* Y on Te's site in free-standing monolayer 2H-MoTe2: r²SCAN+rVV10 (remark: such values missed their lab check) donor level (+/0) above E_v 0.22 eV, donor level (+/0) below E_c 0.95 eV, ε(+1/0) − E_vac -4.85 eV, acceptor level (0/-) above E_v 0.95 eV, acceptor level (0/-) below E_c 0.23 eV, ε(0/-1) − E_vac -4.13 eV
* zincblende SiGe [F-43m], F(i)–Va(Ge) center, ordered compound, not a random alloy, M_tot(q = +1) = 0 μB, M_tot(q = 0) = 1 μB: HISS (remark: the same atoms are lower as another defect; one charge is never the lowest (negative U); this method missed its lab check) donor level (+/0) above E_v 0.25 eV, donor level (+/0) below E_c 1.11 eV
* 4H-SiC, Va(C), at the k site of C, total magnetic moment 1 μ_B for q = -1 and 0 μ_B for q = -2: HISS (remark: one charge is never the lowest (negative U); this level is far from its measurements; this method missed its lab check) double acceptor level (-/2-) above E_v 3.08 eV, double acceptor level (-/2-) below E_c 0.60 eV
* Te vacancy in freestanding monolayer GaTe: DFT-HSE06 (remark: such values missed their lab check) acceptor level (0/-) above E_v 1.73 eV, acceptor level (0/-) below E_c 0.45 eV, ε(0/-1) − E_vac -4.00 eV
* monoclinic ZrO2 [P21/c], interstitial O, in its lowest form at each charge: DFT-r2SCAN (remark: not checked against measurements) transition level (0/2-) above E_v 1.67 eV, rate of change with pressure of E_T − E_V for the (0/-2) level -1 meV/GPa, ∂(E_CBM − ε(0/-2))/∂P 1 meV/GPa
* α-quartz SiO2 [P3221], As on Si's site, net spin 0 μB at charge +1 and 1 μB at charge 0: HISS (remark: one charge is never the lowest (negative U); this method missed its lab check) donor level (+/0) above E_v 5.35 eV, donor level (+/0) below E_c 3.62 eV
* Cu substitutional at the Mo site of freestanding single-layer 2H-MoSe2: r²SCAN+rVV10 + SOC (remark: such values missed their lab check) donor level (+/0) above E_v -0.05 eV, donor level (+/0) below E_c 1.51 eV, ε(+1/0) − E_vac -5.53 eV, acceptor level (0/-) above E_v 0.93 eV, acceptor level (0/-) below E_c 0.53 eV, ε(0/-1) − E_vac -4.55 eV
* N_O in low-density a-InGaZnO4 (4.75 g/cm³), site: O, original bonds: O–In 2.11 Å, O–In 2.14 Å, O–In 2.26 Å: DFT-r2SCAN (remark: a learned potential made the glass; not checked against measurements, and a related check on crystals missed; one site in one model) transition level (+/-) above E_v 0.95 eV
* β-Si3N4 [P63/m], Ir(Si), spin magnetic moments of 0 and 1 μB in charge states +1 and 0, respectively: HISS (remark: this method missed its lab check) donor level (+/0) above E_v 1.92 eV, donor level (+/0) below E_c 4.70 eV
* monoclinic HfO2 [P21/c], B(i), net magnetization 0 μB (q = +3), 1 μB (q = +2), metastable geometry for q = +2: DFT-r2SCAN (remark: one charge is never the lowest (negative U); this method missed its lab check) triple donor level (3+/2+) above E_v 4.17 eV, triple donor level (3+/2+) below E_c 0.41 eV
* alpha-Al2O3 [R-3c], As on O's site: G0W0 from r²SCAN + r²SCAN relaxation energies (remark: an unsure finite-size correction; the host's gap may be too narrow; not converged with the cell's size; not checked against measurements) transition level (5+/3+) above E_v 3.21 eV, transition level (3+/+) above E_v 4.10 eV
* hexagonal GaN, W(i), spin magnetic moments of 1 and 0 μB in charge states +1 and 0, respectively: DFT-HSE06 (remark: the same atoms are lower as another defect) donor level (+/0) above E_v 2.76 eV, donor level (+/0) below E_c 0.45 eV
* yttrium adatom on a free-standing trigonal-prismatic (2H) MoS2 monolayer: r²SCAN+rVV10 + SOC (remark: such values missed their lab check) double donor level (2+/+) above E_v 0.19 eV, double donor level (2+/+) below E_c 1.54 eV, ε(+2/+1) − E_vac -5.93 eV
* Al substitutional at the W site of freestanding single-layer 2H-WSe2: r²SCAN+rVV10 + SOC (remark: such values missed their lab check) donor level (+/0) above E_v -0.23 eV, donor level (+/0) below E_c 1.64 eV, ε(+1/0) − E_vac -5.32 eV, acceptor level (0/-) above E_v 0.70 eV, acceptor level (0/-) below E_c 0.71 eV, ε(0/-1) − E_vac -4.39 eV
* diamond cubic Si [Fd-3m], Va(Si)–C(Si) center, energetically preferred configuration in each charge state: DD-r²SCAN (remark: the spin is unsure) donor level (+/0) above E_v 0.18 eV, rate of change with pressure of E_T − E_V for the (+1/0) level -32 meV/GPa, ∂(E_CBM − ε(+1/0))/∂P 15 meV/GPa
* 2H-AlN, Mg(Al), energetically preferred configuration in each charge state: DFT-HSE06 (remark: not checked against measurements) acceptor level (0/-) above E_v 0.68 eV, rate of change with pressure of E_T − E_V for the (0/-1) level -2 meV/GPa, ∂(E_CBM − ε(0/-1))/∂P 46 meV/GPa [lab value: AlN (wurtzite, P63mc): defect level above the valence band 0.51 eV (for Mg, acceptor)]